[PBEsol] La2RuAlO6 in P4/mmm, at 12 GPa: density of states within about 0.2 eV of the Fermi level = 0.272 states/eV per atom
[SevenNet-l3i5 (machine-learned potential)] PbGe5 in P2_1, +2% biaxial strain in the (001) plane, other dimensions held: energy relative to the unstrained cell = 5.884 meV/atom, mean in-plane stress, positive in tension = 1.581 GPa
[HSE06@PBE] I2O5 in P21/c: theoretical band gap = 4.04 eV
[LAK] BaSrNbZrO6 in Pmmm: theoretical band gap = 0.00 eV